Computed values

Task: estimate the PBEsol result for rhombohedral KSbF6 (space group R-3).
Answer: bulk modulus 13 GPa

Q: What does EAM (force field) give for tetragonal AlCu2Ag (space group I4/mmm)?
A: The bulk modulus is 120 GPa.